Calculated properties

[r²SCAN with HSE06 band edges] sillimanite (Al2SiO5) [Pnma], Cl on O's site, site 4c at 0.0 0.25 0.52, in the growth that favours it most: energy of defect formation with the Fermi level at the gap centre = 0.49 eV
[r²SCAN with HSE06 band edges] rhombohedral magnesium carbodiimide [R3̄m, no. 166], Cuᵢ defect, in the growth that favours it most: energy of defect formation with the Fermi level at the gap centre = 3.93 eV
[r²SCAN with HSE06 band edges] tetragonal strontium titanium nitride SrTiN₂ [P4/nmm, no. 129], V_N defect, site 2a at 0.75 0.25 0, in the growth that favours it most: energy of defect formation with the Fermi level at the gap centre = -0.19 eV
[r²SCAN with HSE06 band edges] trigonal AgAsTeO₆ [P3̄1c, no. 163], N_O defect, in equilibrium with the phases into which the crystal would decompose: energy of defect formation with the Fermi level at the gap centre = 4.23 eV